First-principles data

According to r2SCAN, Co<sub>6</sub>Li<sub>2</sub>CdSi<sub>3</sub> (space group #65) (on the lattice of Co6Zn2CdSi3) has a spin polarization around the Fermi energy of -20.44 % and a maximum spin magnetic moment on a single atom of 0.443 μB.

At the DD-RSH-CAM level, C<sub>2</sub>H<sub>4</sub>N<sub>2</sub>O<sub>2</sub> (space group #14) (at 6 GPa) shows a computed energy band gap of 6.49 eV.

According to HSE06, AuInSTe (space group #160) has a formation energy per atom of -0.25 eV per atom.

At the r2SCAN level, Nb10W (space group C2/m) shows a density of states N(E) averaged over approximately E<sub>F</sub> ± 0.4 eV of 1.276 states/eV per atom.